First-principles data

## CoNi3Si4 [Pm], (010) biaxial strain, ε = +3%
DFT-PBEsol results
density of states within about 0.2 eV of the Fermi level: 0.309 states/eV per atom
energy relative to the unstrained cell: 5.858 meV/atom
mean in-plane stress, positive in tension: 3.306 GPa

## CsK2Gd3F12 [Cm]
PBE+U results
formation energy: -3.9 eV per atom

## KLaSiS4 [P21/m], +1.2% biaxial strain in the (001) plane
PET-OMat-S (machine-learned potential) results
volume: 27 Å³ per atom

## Sc4InN5 [C2/m], uniaxial strain ε = -1.5% along [010]
DFT-r2SCAN results
hole mass (harmonic mean over directions): 0.540 m_e